Computed values

Formula, Space group, Case, Theory, Remark, Result
zinc-blende boron arsenide, -, "barium substituting for boron, using elemental reference phases for the atomic chemical potentials", r²SCAN with HSE06 band edges, not converged with the cell's size; not checked against measurements, midgap formation energy 7.27 eV; thermodynamically stable charge state at E_F = E_VBM + E_g/2 0.00 e
beta-gallia, -, "rhenium substituting for gallium, charge +3, spin 1/2, on the Ga site with 6 O at a mean 2.00 Å, about Cs symmetry, nucleus: Re with 6 O at 1.86 to 2.02 Å, part of the defect and with the most spin", DD-PBE0 on HSE06 geometries, "transition-metal guests' couplings missed their lab check; the orbital term is left out, and may be large", anisotropic ¹⁸⁷Re hyperfine constant b (A∥ = a + 2b) -244 MHz
O-vacancy–2H complex near the interface of an orthorhombic Hf0.5Zr0.5O2(100) layer on amorphous SiO2, -, "depth in a-SiO2 = 5.7 Å, relative to interface 1", r2SCAN, one site in one model; not checked against measurements, total detachment energy of 2 H to free atoms at unchanged charge state 0 6.31 eV; binding energy (positive if bound) relative to 2 free H atoms (Fermi level at the CBM of orthorhombic Hf0.5Zr0.5O2) 6.31 eV
glassy In2O3, -, "12 non-hydroxyl O atoms (those within 4 Å of the defect) at interstitial H (charge -1; as a hydroxyl; nearest metals In at 2.4 Å, In at 2.5 Å, In at 2.7 Å, In at 2.9 Å and In at 2.9 Å)", r2SCAN, "not checked against measurements; a learned potential made the glass; it may ionize in a larger cell; metals trap two of the electrons, and in HSE06 such forms are almost never as stable as charge +1; includes a lasting rearrangement of the glass; without the cell's charged background, about 0.2 eV higher per unit of positive charge", mean initial-state ΔE_B(O 1s) relative to the same atoms with no defect 0.03 eV
CHCHCCCHCHCC* + O* -> CCHCCCHCHCC* + OH* on Rh (100), -, -, rev-vdW-DF2, this method missed its lab check, reaction barrier referenced to the separately adsorbed reactants 1.26 eV
bare (100)-oriented MgO surface, -, "one impact of a neutral 25 eV Ar atom, incident along the normal, aimed at a point 0.1 Å from the middle of the widest gap between the top atoms, on a line that passes 1.40 Å from O at the top and 1.45 Å from Mg at the top, slab at 0 K, depths below the host's highest atom, negative above it", r²SCAN molecular dynamics, "the total energy wasn't well conserved; one trajectory, not a mean", kinetic energy of the target slab 37.1 fs into the simulation 10.73 eV; kinetic energy of the target slab 80 fs into the simulation 4.79 eV; kinetic energy of the target slab 129.6 fs into the simulation 7.64 eV; kinetic energy of the target slab 149.4 fs into the simulation 6.34 eV; kinetic energy of the target slab 158.6 fs into the simulation 5.97 eV; kinetic energy of the target slab 176.8 fs into the simulation 7.10 eV
indium gallium zinc oxide, No. 160, "iron substituting for indium, ordered cell, defect charge +2, 2S = 3", PBEsol (partly with r²SCAN force constants) + T-matrix, "not checked against measurements; the defect's scattering is probably a little low; a charged defect's resonance can depend on the cell's size; leaves out scattering by the defect's spin or reorientation; the change in the bonds probably reaches beyond the atoms calculated; the real, disordered material conducts heat much less well", "frequency of the lowest phonon-scattering resonance, sharp or broad, determined from scattering phase shifts 2.3 THz"
"aqueous conversion of [La(C3H2O4)(OH)(H2O)6] (distorted dodecahedral, singlet, ligand bound by 1 carboxyl O) to [La(C3H2O4)(OH)(H2O)5] (dodecahedral, singlet, ligand bound by 2 carboxyl O)", -, "balanced by liquid water; ligand, in any protonation state: malonate", ωB97M-V/SMD//B3LYP-D4 with no outer waters, not checked against measurements, standard ΔG at 25 °C -1.6 kJ/mol